Computed values

According to GLLB-SC, Ca3SeC3 (space group P-6m2) (+2% biaxial strain parallel to (0001), zero out-of-plane strain) has a theoretical direct gap Eg,dir of 3.308 eV. According to TASK, Sc2S2Se (space group Immm) (remark: doubtful) has a directionally averaged hole effective mass (harmonic mean) of 0.387 m0. According to DFT-r2SCAN, Y4InAl2N7 (space group R3m) has a directionally averaged hole effective mass (harmonic mean) of 0.698 m0. According to DFT-r2SCAN, InPdSr (space group C2/m) has a volume per atom of 25.8 Å³ per atom.